Computed values

scandium tin nitride (ScSn3N4) (space group Pm-3m) was studied in PBE, where its density equals 6.839 g/cm³, its mean distance to the nearest neighbour equals 2.403 Å, its lattice constant a equals 4.806 Å and its mean distance from the N site to its 6 nearest neighbours equals 2.403 Å.
Within PBEsol, zinc-blende SiGe (space group F-43m) is found to have a density of 3.934 g/cm³, a mean distance to the nearest neighbour of 2.399 Å, a lattice constant a of 5.540 Å and a shortest distance from Si to another atom of 2.399 Å.
magnesium tin oxide (MgSn5O6) (space group Cm) was studied in PBE, where its density equals 5.270 g/cm³, its mean distance to the nearest neighbour equals 2.140 Å, its lattice constant a equals 11.38 Å, its lattice constant b equals 5.481 Å, its lattice constant c equals 7.425 Å and its β of the conventional cell equals 103.8 °.
Within r2SCAN, LuScSi2O7 (space group C2/m) (C2 order with 67% unlike pairs) is found to have a density of 4.862 g/cm³, a mean distance to the nearest neighbour of 1.722 Å, a lattice constant a of 10.33 Å, a lattice constant b of 8.653 Å, a lattice constant c of 6.656 Å and a β of the conventional cell of 116.9 °.